Calculated properties

Formula & Symmetry & System & Method & Remark & Volume [Å³/atom] \\
\hline
Mn$_2$Co$_3$GaS$_8$ & R-3m & - & HISS & not the ground state & 17.0 \\
SnPt$_4$S$_3$Se$_7$ & P3m1 & biaxial ε$_∥$ = -2.25%, (0001) plane & HSE06+D3 & - & 21.1 \\